Computed values

[DFT-PBE] hexagonal HfSiC2 (P6_3mc, No. 186) (remark: doubtful): average electronic part of the relative permittivity = 11.71, directionally averaged long-wavelength refractive index = 3.421